tetragonal Co2NiPd (#129); GAM (remark: doubtful: it includes the strain energy of another functional's geometry); energy of formation: 0.08 eV/atom